DFT results

C<sub>6</sub>H<sub>8</sub>P<sub>2</sub>O<sub>4</sub>S (#11)
functional: rev-vdW-DF2
remark: doubtful: it includes the strain energy of another functional's geometry
energy of formation: -0.30 eV/atom

PtCoNi14 (Amm2)
functional: optPBE-vdW
remark: doubtful: it includes the strain energy of another functional's geometry
energy of formation: 0.01 eV/atom